DFT results

Calculations on Rh(EtCp)(CO)2 adsorbed on Rh(111) precovered with 7.6 CO per nm² (cell cross-section 1.57 nm^2) with RPBE//rev-vdW-DF2 (remark: the same calculation in rev-vdW-DF2 missed its lab check on clean surfaces) yield a ΔE<sub>ads</sub> (negative for stable adsorption) of -0.14 eV. With DFT (r2SCAN), we obtain for an O atom (bonded to 1 In and 2 Ga; 2.94 Å from the defect) at an O vacancy holding one H (charge -1; as H on metal; the missing O was bonded to 1 In and 2 Ga; nearest metals Ga at 1.3 Å, Ga at 1.8 Å, In at 2.4 Å, Ga at 3.1 Å and Ga at 3.6 Å) in amorphous In-Ga oxide (In:Ga = 1:5) (remark: such values missed their lab check; a learned potential made the glass; the structure isn't a minimum in HSE06; it may ionize in a larger cell; metals trap two of the electrons, and in HSE06 such forms are almost never as stable as charge +1) a ¹⁷O quadrupolar coupling constant C_Q of 5.01 MHz and an EFG asymmetry parameter η of 0.43. Calculations on the etch step *Zn + *OH + HF(g) + NH3(g) → *Zn-F + H2O(g) + NH3(g) (HF turning OH into H2O, with NH3 as the proton's relay) on hydroxylated w-ZnO(0001), bridging OH 5.6 nm⁻² (supercell cross-section 1.08 nm²) with r²SCAN+rVV10 (remark: the polar slab has an unscreened field; the saddle covers only a later part of the step) yield a O-Zn distance at the transition state (a bond that the reaction breaks, longest of 3) of 4.38 Å and a lower-bound value of the transition structure's imaginary frequency of 227 cm⁻¹. With r²SCAN with semicore states, we obtain for a Ga atom (bonded to 4 O at 1.83 to 1.87 Å) (the 3rd highest in coupling of 3 such) in amorphous multicomponent oxide with In, Ga and Zn cations in a mole ratio of 1:4:1 (defect-free, melt-quenched sample 6) (remark: such values missed their lab check; a learned potential made the glass) a ⁷¹Ga quadrupole coupling C_Q (eQV_zz/h) of -20.1 MHz. With DFT (r2SCAN), we obtain for an ordered alloy with La on 1 of 16 W sites in W (Im-3m) (W<sub>15</sub>La cell in Pm-3m, no net charge) a lattice constant a<sub>avg</sub> expressed for the parent unit cell of 3.200 Å. With DFT (r2SCAN), we obtain for an O atom (bonded to 3 In and 1 Zn; 2.77 Å from the defect) at an O vacancy (charge 0; the missing O was bonded to 2 In and 2 Zn; nearest metals Zn at 1.4 Å, In at 1.8 Å, Zn at 1.9 Å, In at 2.5 Å and In at 3.5 Å) in amorphous multicomponent oxide with In, Ga and Zn cations in a mole ratio of 2:1:3 (remark: such values missed their lab check; a learned potential made the glass) a ¹⁷O quadrupolar coupling constant C_Q of 3.11 MHz and an EFG asymmetry parameter η of 0.80. Calculations on vacancy-mediated rhodium diffusion in RuAl (Pm-3m) (substitutional on the Ru site, paired with V_Ru) with PBEsol on r²SCAN geometries (remark: not checked against measurements; activation energies built on it missed their lab check) yield a migration energy for three-dimensional diffusion of 2.37 eV and an E<sub>saddle</sub>,max (solute hops) − E<sub>min</sub> (solute–vacancy pair) of 2.34 eV. Calculations on Sr- and W-codoped o-HfO<sub>2</sub> (Pca2₁), Sr at 3.12% and W at 3.12% of the cation sublattice (zero stress, single Hf<sub>30</sub>SrWO<sub>64</sub> SQS, single domain, axis 1 ∥ long axis, axis 3 ∥ P (fluorite reference)) with r²SCAN+rVV10 yield an electronic (clamped-ion) part of the piezoelectric coefficient e33 of 0.62 C m⁻², an e33^int of -2.13 C m⁻² and a C33 (clamped-ion) of 449 GPa.